Simulation summary

CoMoP2 (P63/mmc), neutral cobalt on the phosphorus site (CoP), 32-atom cell by PBEsol → density of states within about 0.4 eV of the Fermi level 0.491 states/eV per atom, spin polarisation near the Fermi level -13.46 %, net spin moment of the cell 2.461 μB, largest spin moment on one atom 1.654 μB
V2NiSi2 (C2/m), iron-for-nickel substitution (Fe_{Ni}), 1 in 6 by PBEsol → density of states within about 0.4 eV of the Fermi level 0.720 states/eV per atom
A15 Cr3Pt (Pm-3n) by LDA → density of states within about 0.4 eV of the Fermi level 1.364 states/eV per atom
Zr6AuSn2 (P31m) by rMS-RPBEl → density of states within about 0.4 eV of the Fermi level 0.977 states/eV per atom
La4GeTe3 (Cmmm), arsenic-for-germanium substitution (AsGe), 1 in 4 by r²SCAN → density of states within about 0.4 eV of the Fermi level 0.471 states/eV per atom
WPt6Cu5 (Cmmm) by r²SCAN → density of states within about 0.4 eV of the Fermi level 0.475 states/eV per atom
Zr2TiMo3N6 (P312), neutral Mo vacancy (site 2 of 3), 36-atom cell by PBEsol → density of states within about 0.4 eV of the Fermi level 0.376 states/eV per atom
ordered Hf0.5Ti0.5Te2 (P-3m1) by rev-vdW-DF2 → density of states within about 0.4 eV of the Fermi level 0.451 states/eV per atom
tetragonal Pt3Al (P4/mbm), gallium-for-platinum substitution (GaPt) (site 2 of 3), 1 in 24 by PBEsol → density of states within about 0.4 eV of the Fermi level 0.435 states/eV per atom
Cu7Ge (Immm) by HSE06 → density of states within about 0.4 eV of the Fermi level 0.209 states/eV per atom
Fe2Co19Pd9 (P321), far pair by r²SCAN+rVV10 → density of states within about 0.4 eV of the Fermi level 0.821 states/eV per atom, spin polarisation near the Fermi level -67.45 %, net spin moment of the cell 43.97 μB, largest spin moment on one atom 3.215 μB, interaction energy of the pair (negative for attraction) -0.014 eV
YScNb3C4 (Cm) by MS1 → density of states within about 0.4 eV of the Fermi level 0.319 states/eV per atom
BaNi4O8 (R-3m) by r²SCAN+rVV10 → density of states within about 0.4 eV of the Fermi level 0.382 states/eV per atom, spin polarisation near the Fermi level 12.69 %, largest spin moment on one atom 1.630 μB
ScTaGa (P4/nmm) by PBEsol → density of states within about 0.4 eV of the Fermi level 0.705 states/eV per atom
La2Sc2In2O (I4/mmm), neutral interstitial hydrogen atom (H_{i}), 35-atom cell by PBEsol → density of states within about 0.4 eV of the Fermi level 0.615 states/eV per atom
Pt3NiCu4 (Amm2) by PBEsol → density of states within about 0.4 eV of the Fermi level 0.979 states/eV per atom, spin polarisation near the Fermi level -6.66 %, largest spin moment on one atom 0.155 μB
Sc8CdAg3 (C2/m) by r²SCAN → density of states within about 0.4 eV of the Fermi level 1.384 states/eV per atom, energy of mixing from Sc2Cd and Sc2Ag in the I4/mmm structure 9.768 meV/atom
La3PtSi3 (P-1) by PBEsol → density of states within about 0.4 eV of the Fermi level 0.720 states/eV per atom
ordered Ta0.25Nb1.75N (P3m1), neutral niobium on the tantalum site (NbTa), 48-atom cell by r²SCAN+SOC → density of states within about 0.4 eV of the Fermi level 0.421 states/eV per atom
Ba2ScIrO6 (Fm-3m), neutral interstitial scandium (Sc_{i}), 30-atom cell by HSE06 → density of states within about 0.4 eV of the Fermi level 0.037 states/eV per atom, spin polarisation near the Fermi level -75.71 %, net spin moment of the cell 3 μB, largest spin moment on one atom 0.982 μB
MgScPt4Si2 (Amm2), neutral scandium on the platinum site (ScPt) (site 1 of 2), 24-atom cell by HSEsol → density of states within about 0.4 eV of the Fermi level 0.294 states/eV per atom
YScGa (P4/nmm) by optB86b-vdW+U → density of states within about 0.4 eV of the Fermi level 1.251 states/eV per atom
Ag2CuSnS4 (I-4), arsenic-for-sulfur substitution (AsS), 25% As by LDA → density of states within about 0.4 eV of the Fermi level 0.512 states/eV per atom
ZrRuAl (P31m), Zn substituting for Al, 1 in 9 by HSE12 → density of states within about 0.4 eV of the Fermi level 0.521 states/eV per atom